Simulation summary

* amorphous SiO2 with 4.1 OH/nm², band of the C-C stretch of CH bonded to two C (mixed with the bend of CH bonded to two C; the 2nd highest in wavenumber of 4 such; one mode per cell) at the reacting site after the step O-H* + SiPh(OMe)3 → O-SiPh(OMe)2* + MeOH, cell area 1.5 nm²: PBEsol (remark: one small patch, and a learned potential made the glass; the product may have lower forms) mean bond distance of the stretching bonds 1.396 Å
* underdense amorphous InGaZnO4 of density 5.24 g/cm³, O atom (neighbours Ga at 1.87 Å (which has 4 O), Zn at 1.97 Å (3 O), In at 2.17 Å (5 O), Zn at 2.34 Å (3 O); 2.69 Å from the defect) at interstitial H (charge -1; as H on metal; nearest metals Zn at 1.6 Å, Zn at 1.8 Å, Zn at 3.3 Å, Ga at 3.4 Å and Ga at 3.7 Å): LAK on r²SCAN geometries (remark: such values missed their lab check; a learned potential made the glass; usually not the lowest form at this charge; the sign means little, as η is near 1) ¹⁷O quadrupolar coupling constant C_Q 2.28 MHz, asymmetry parameter of the nuclear quadrupole interaction 0.99